Calculated properties

When monoclinic La2SiO4 in P2_1/c is calculated with DFT-r2SCAN, the net moment is 0.00 μB/atom.